{"compound": "hexagonal CrSi2(10-11) surface", "system": "a half-occupied layer of Si termination above Si", "method": "r2SCAN", "theoretical gap at face [eV]": 0.00}
{"compound": "NiPt8(100) surface", "space_group": "I4/mmm", "system": "a half-occupied layer of NiPt2 termination above 3 Pt", "method": "r2SCAN", "work function [eV]": 5.2}
{"compound": "CrP(001) surface", "space_group": "Pnma", "system": "P termination above Cr", "method": "r2SCAN", "outer atoms move out from slab middle (P) [Å]": -0.04}
{"compound": "Cu2Ga2Se3S", "space_group": "C2", "system": "Cu-site Pm (PmCu), Δμ at the growth limit of lowest defect ΔHf", "method": "r2SCAN with HSE06 band edges", "remark": "further charges may be stable", "formation energy with Fermi level at valence band top (charge +2) [eV]": 1.22, "formation energy with Fermi level at valence band top (charge +1) [eV]": 2.56, "formation energy with Fermi level at valence band top (charge 0) [eV]": 3.76}
{"compound": "Ba3P6O6N8", "space_group": "P-3", "system": "O-site F (FO)", "method": "DD-RSH-CAM", "remark": "further charges may be stable", "transition level above valence band (+1/-1) [eV]": 3.86, "transition level below conduction band (+1/-1) [eV]": 3.57}
{"compound": "Na3As-type Rb3Sb", "system": "Sb-site Sn (SnSb), Δμ at the growth limit of lowest defect ΔHf", "method": "r2SCAN+rVV10 with HSE06 band edges", "formation energy with Fermi level in mid gap [eV]": 0.47}
{"compound": "AlAs", "system": "diffusion of Al-site Ga via Al vacancies, q = -3", "method": "HSE06", "migration barrier (in all three dimensions) [eV]": 1.91, "top of the highest hop in which the guest moves [eV]": 1.91}
{"compound": "BaSi7P10", "space_group": "P1", "system": "Si-on-P antisite defect (SiP), Wyckoff site 1a, x = 0.92, y = 0.64, z = 0.17", "method": "HSE06", "transition level above valence band (+1/-1) [eV]": 0.94, "transition level below conduction band (+1/-1) [eV]": 0.44}
{"compound": "Cu2CdGeTe2Se2", "space_group": "C2", "system": "H at an interstitial site (H_{i})", "method": "r2SCAN+rVV10 with HSE06 band edges", "remark": "further charges may be stable", "transition level above valence band (+1/-1) [eV]": 0.75, "transition level below conduction band (+1/-1) [eV]": 0.03}
{"compound": "InGaAlSb3", "space_group": "Imm2", "system": "Sb-site C (CSb), Wyckoff position 2b at (0, 0.5, 0.59), most favourable chemical potential limit for the defect", "method": "r2SCAN+rVV10 with HSE06 band edges", "formation energy with Fermi level in mid gap [eV]": 2.29}
{"compound": "Mg3SbN(110) surface", "space_group": "Pm-3m", "system": "a half-occupied layer of Mg termination above MgSbN", "method": "r2SCAN", "surface energy [J/m²]": 1.1}
{"compound": "BaP10(010) surface", "space_group": "Cmc2_1", "system": "BaP termination above 2 P", "method": "r2SCAN", "surface energy [J/m²]": 0.3}
{"compound": "Mg6CdZnO8", "space_group": "P4/mmm", "system": "O-site N (NO), 2f site at (0, 0.5, 0)", "method": "r2SCAN with HSE06 band edges", "zero phonon line (electron capture at charge 0) [eV]": 1.83, "relaxation energy (electron capture at charge 0) [eV]": 0.68, "mean phonon energy (electron capture at charge 0) [meV]": 71, "lower bound on the Huang Rhys factor (electron capture at charge 0)": 9.6, "classical barrier to nonradiative capture (electron capture at charge 0) [eV]": 0.48, "emission peak if radiative (electron capture at charge 0) [eV]": 1.15}
{"compound": "Ca2Co6P5(103) surface", "space_group": "I4/mmm", "system": "a half-occupied layer of P termination above P and Co", "method": "r2SCAN", "surface energy [J/m²]": 1.4}
{"compound": "SrZn2AlGe(112) surface", "space_group": "Imm2", "system": "Ge termination above SrZnAl", "method": "r2SCAN", "work function [eV]": 4.1}
{"compound": "RuPSe", "space_group": "P2_1/c", "system": "H at an interstitial site (H_{i})", "method": "HSE06", "transition level above valence band (+1/0) [eV]": 0.64, "transition level below conduction band (+1/0) [eV]": 0.18, "transition level above valence band (0/-1) [eV]": 0.65, "transition level below conduction band (0/-1) [eV]": 0.17}
{"compound": "hexagonal perovskite Ba5Ta4O15", "system": "neutral Ta vacancy (VTa), Wyckoff position 2c at (0, 0, 0.31), Ta-rich limit", "method": "r2SCAN", "defect formation energy [eV]": 12.5}
{"compound": "GdIr2", "space_group": "Fd-3m", "system": "(100) surface, ending in Gd over 2 Ir and, on the other side, ending in 2 Ir over Gd", "method": "r2SCAN", "mean surface energy [J/m²]": 2.16, "mean tensile surface stress averaged over directions [N/m]": 2.4}
{"compound": "K2PdSe2", "space_group": "Immm", "system": "(010) surface, ending in Se over K2Pd, from the bulk band edges", "method": "r2SCAN+rVV10", "electron affinity [eV]": 4.3}
{"compound": "NaGaBr4(011) surface", "space_group": "Pnma", "system": "Br termination above Br and Br", "method": "r2SCAN+rVV10", "tensile surface stress averaged over directions [N/m]": 0.0}
{"compound": "spinel MnRh2O4", "method": "r2SCAN+U", "theoretical band gap [eV]": 1.3}
{"compound": "Rb2Mg5As4", "space_group": "Cmcm", "system": "As-site C (CAs), Wyckoff position 8g (0.16, 0.75, 0.25)", "method": "r2SCAN+rVV10 with HSE06 band edges", "remark": "further charges may be stable", "emission width at 300 K (electron capture at charge 0) [eV]": 0.35}
{"compound": "AgCdInSe3", "space_group": "Cm", "system": "In-site Sn (SnIn)", "method": "HSE06", "transition level above valence band (+1/0) [eV]": 0.73, "transition level below conduction band (+1/0) [eV]": 0.01}
{"compound": "CaB12H12", "space_group": "C2/c", "method": "r2SCAN with HSE06 band edges", "p type limit above valence band [eV]": 2.52, "n type limit below conduction band [eV]": 1.54}
{"compound": "Cu10Te4S13", "space_group": "Cm", "system": "Te-on-Cu antisite defect (TeCu), Wyckoff site 2a, x = 0, y = 0, z = 0", "method": "r2SCAN with HSE06 band edges", "transition level above valence band (+1/0) [eV]": 0.47, "transition level below conduction band (+1/0) [eV]": 0.78, "transition level above valence band (0/-1) [eV]": 1.02, "transition level below conduction band (0/-1) [eV]": 0.23}
{"compound": "Sr3Ta6Si4O26", "space_group": "P-62m", "system": "O-site F (FO), 3f site at (0.78, 0, 0)", "method": "r2SCAN with HSE06 band edges", "remark": "further charges may be stable", "unpaired electrons (charge +1)": 0.00, "unpaired electrons (charge 0)": 1}
{"compound": "C18H6F6N2O4", "space_group": "P2_1/c", "system": "H vacancy (VH), 4e site (0.23, 0.73, 0.07), in equilibrium with the decomposition products of the host", "method": "r2SCAN+rVV10 with HSE06 band edges", "formation energy with Fermi level in mid gap [eV]": 1.67}
{"compound": "MgSiAsP", "space_group": "I2_12_12_1", "system": "Mg-site Li (LiMg)", "method": "r2SCAN with HSE06 band edges", "unpaired electrons (charge 0)": 1, "unpaired electrons (charge -1)": 0.00}
{"compound": "Ba3CaRhO6", "space_group": "R-3c", "system": "neutral O vacancy (VO), in the oxygen-rich limit", "method": "r2SCAN", "defect formation energy [eV]": 3.5}
{"compound": "HgGa4As4Se", "space_group": "R3m", "system": "As-site C (CAs), Wyckoff position 3a at (0, 0, 0.85), chemical potentials most favourable to the defect", "method": "r2SCAN+rVV10 with HSE06 band edges", "formation energy with Fermi level in mid gap [eV]": 2.53}
{"compound": "Rb2Bi2(SeO3)3F2", "space_group": "Cm", "system": "F diffusing interstitially, ion charge: -1, path: the easiest", "method": "HSE06 on a learned potential's paths", "migration barrier [eV]": 0.35}
{"compound": "SrGeI4", "space_group": "C2/m", "method": "HSE06", "theoretical layer band gap [eV]": 3.24}